Pd6CuAuIn2 (P-1), +1.6% biaxial strain in the (001) plane
functional: r2SCAN+SOC
density of electronic states g(E) within roughly 0.4 eV on either side of the Fermi level: 0.394 states/eV per atom

CuCrTe2 (Cm)
functional: LDA
remark: not the ground state
density of electronic states g(E) within roughly 0.4 eV on either side of the Fermi level: 0.410 states/eV per atom
largest atomic spin magnetic moment: 2.991 μB

Ag₂PdAu₉ (C2/m, No. 12)
functional: optB86b-vdW
density of electronic states g(E) within roughly 0.4 eV on either side of the Fermi level: 0.309 states/eV per atom

Co₇Al₂ (P3̄m1, No. 164), treated as non-magnetic
functional: LDA
density of electronic states g(E) within roughly 0.4 eV on either side of the Fermi level: 2.253 states/eV per atom

P2SeS2O2 (C2/c)
functional: r2SCAN-L
density of electronic states g(E) within roughly 0.4 eV on either side of the Fermi level: 0.230 states/eV per atom

CrNi (P4/mmm)
functional: LDA
density of electronic states g(E) within roughly 0.4 eV on either side of the Fermi level: 1.243 states/eV per atom
largest atomic spin magnetic moment: 0.290 μB
E_MCA (positive: easy axis, negative: easy plane): 0.002 meV/atom
magnetocrystalline anisotropy constant K (K > 0 for an easy axis): 0.030 MJ/m³
μ_orb of the most magnetic element: -0.001 μB

Ta₂TiWCo₈ (P4̄m2, No. 115), pressure: 6 GPa
functional: N12
density of electronic states g(E) within roughly 0.4 eV on either side of the Fermi level: 1.567 states/eV per atom
spin polarisation in the vicinity of the Fermi level: -7.43 %
largest atomic spin magnetic moment: 0.270 μB

FeIr₂ (P3̄m1, No. 164), parallel magnetic moments
functional: HSE06
density of electronic states g(E) within roughly 0.4 eV on either side of the Fermi level: 0.631 states/eV per atom
spin polarisation in the vicinity of the Fermi level: -2.99 %
largest atomic spin magnetic moment: 3.277 μB